Q: What does HSE06 give for orthorhombic Sr2CeO4 [#55]?
A: The theoretical band gap is 4.18 eV.

Q: What does DD-RSH-CAM with spin-orbit coupling give for SrZn2As2 [P-3m1]?
A: The theoretical band gap is 1.22 eV.

Task: estimate the GW (G₀W₀@r2SCAN) result for cubic Sr3CdO4 [#221] (start: r²SCAN).
Answer: theoretical band gap 2.06 eV

Task: estimate the r2SCAN+rVV10 result for cubic K3Hg4F12 [#204].
Answer: theoretical band gap 0.00 eV

Task: estimate the r2SCAN+rVV10 result for hexagonal Ta2Cr3Si [#194].
Answer: theoretical band gap 0.00 eV

Q: What does r²SCAN give for trigonal TaV3Ga2C2 [#156]?
A: The theoretical band gap is 0.00 eV.

Q: What does r2SCAN+rVV10 give for cubic Dy3Ni6Ga2 [#229] (remark: 4f levels left out)?
A: The theoretical band gap is 0.00 eV.

Task: estimate the DD-r2SCANH with spin-orbit coupling result for cubic Tl3NbSe4 [#217].
Answer: theoretical band gap 2.54 eV

Q: What does G0W0 with spin-orbit coupling give for rhombohedral Ca3GeN3 [#148]?
A: The theoretical band gap is 1.54 eV.

Q: What does HSE06 give for cubic Ba2SrSeO6 [#225]?
A: The theoretical band gap is 4.57 eV.

Task: estimate the HSE06 result for ScIn3S6 [R3].
Answer: theoretical band gap 2.37 eV

Q: What does an optimally tuned hybrid with spin-orbit coupling give for rhombohedral Ca2Hf7O16 [#148]?
A: The theoretical band gap is 6.81 eV.